First-principles data

At the r²SCAN+rVV10 level, rock-salt PbPo(210) shows a surface energy of 0.4 J/m2.
According to r²SCAN+U, Bi2CoCrO6 (R3) has a shear modulus of 78 GPa and a Young's modulus of 198 GPa.
According to r²SCAN+rVV10, Zr2Nb2C3Cl2 (P-3m1) has a density of 5.93 g/cm³, an energy above competing phases of 61 meV/atom, a cohesive energy of 6.90 eV/atom and a states at Fermi level of 0.35 per eV per atom.
At the HSE06 level, CaTi2O4 (Cmcm) shows a calculated band gap of 0.0 eV.
At the r²SCAN level, La8BiS7 (Fm-3m) shows a net moment of 0.0 μB/atom.
According to r²SCAN, ZnWN2(10-14) (R3m) has a surface energy of 2.2 J/m2.
According to r²SCAN+U, Co4SiO8 (F-43m) has a calculated band gap of 2.5 eV.
According to r²SCAN+rVV10, the (111) surface of K5InSe4 (Pbca) has an ionization energy of 3.0 eV.